Calculated properties

CHNH<sub>2</sub>* dissociation to CHNH* + H* on the TiN(100) surface exposing both N and Ti by rev-vdW-DF2 (remark: the barrier may be too low, as DFT didn't follow the whole path) → nitrogen-hydrogen distance in the activated complex (bond being broken) 1.40 Å, abs(ν<sub>imag</sub>) at the TS, rigid slab 859 cm^-1, q<sub>Bader</sub>(ads) at the TS -0.11 e, ΔE<sub>ZPE</sub>‡ for the forward reaction -0.21 eV
*N<sub>2</sub>H<sub>4</sub> → *NH<sub>2</sub>NH + *H on NH*-precovered Mo(110), 12.5 NH* nm⁻², A = 1.12 nm² by rev-vdW-DF2 (remark: the barrier may be too high, as the path starts above the reactants' lowest state) → nitrogen-hydrogen distance in the activated complex (bond being broken) 1.41 Å, abs(ν<sub>imag</sub>) at the TS, rigid slab 1288 cm^-1, q<sub>Bader</sub>(ads) at the TS -0.40 e, ΔE<sub>ZPE</sub>‡ for the forward reaction -0.21 eV
the reaction NH3* → NH2* + H* on Ir(111) by rev-vdW-DF2 → nitrogen-hydrogen distance in the activated complex (bond being broken) 1.66 Å, abs(ν<sub>imag</sub>) at the TS, rigid slab 828 cm^-1, q<sub>Bader</sub>(ads) at the TS -0.08 e, ΔE<sub>ZPE</sub>‡ for the forward reaction -0.24 eV
reaction Ta((CH3)3CNH)(NH2)* → Ta((CH3)3CNH2)(NH)* on N-terminated ε-TaN(10-11) by rev-vdW-DF2 → nitrogen-hydrogen distance in the activated complex (bond being broken) 1.33 Å, d(N–H) at the transition state for the incipient bond 1.35 Å, abs(ν<sub>imag</sub>) at the TS, rigid slab 1400 cm^-1, q<sub>Bader</sub>(ads) at the TS 0.27 e, ΔE<sub>ZPE</sub>‡ for the forward reaction -0.14 eV
reaction 2 NH2* → NH3* + NH* on Mo/N-terminated β-Mo2N(001) by rev-vdW-DF2 (remark: the barrier may be too low, as DFT didn't follow the whole path) → nitrogen-hydrogen distance in the activated complex (bond being broken) 1.39 Å, d(N–H) at the transition state for the incipient bond 1.22 Å, abs(ν<sub>imag</sub>) at the TS, rigid slab 962 cm^-1, q<sub>Bader</sub>(ads) at the TS -0.87 e, ΔE<sub>ZPE</sub>‡ for the forward reaction -0.14 eV
elementary step NH<sub>3</sub>* → NH<sub>2</sub>* + H* on Cl-covered Rh(111) with 7.0 preadsorbed Cl atoms per nm², A = 1.01 nm² by rev-vdW-DF2 → nitrogen-hydrogen distance in the activated complex (bond being broken) 1.50 Å, abs(ν<sub>imag</sub>) at the TS, rigid slab 1032 cm^-1, q<sub>Bader</sub>(ads) at the TS 0.08 e, ΔE<sub>ZPE</sub>‡ for the forward reaction -0.19 eV
hydrogen abstraction from NH<sub>3</sub>* by acac*, yielding NH<sub>2</sub>* and Hacac*, on Ru(10-15), Hacac: acetylacetone (enol), acac: acetylacetonate by rev-vdW-DF2 → nitrogen-hydrogen distance in the activated complex (bond being broken) 1.42 Å, d(O–H) at the transition state for the incipient bond 1.14 Å, abs(ν<sub>imag</sub>) at the TS, rigid slab 589 cm^-1, q<sub>Bader</sub>(ads) at the TS -0.61 e, ΔE<sub>ZPE</sub>‡ for the forward reaction -0.11 eV
rearrangement of Hf(NH<sub>3</sub>)I<sub>3</sub>* into Hf(NH<sub>2</sub>)(HI)I<sub>2</sub>* on the Hf/N termination of HfN(100) by rev-vdW-DF2 → nitrogen-hydrogen distance in the activated complex (bond being broken) 2.13 Å, d(I–H) at the transition state for the incipient bond 1.65 Å, abs(ν<sub>imag</sub>) at the TS, rigid slab 349 cm^-1, q<sub>Bader</sub>(ads) at the TS -0.52 e, ΔE<sub>ZPE</sub>‡ for the forward reaction -0.19 eV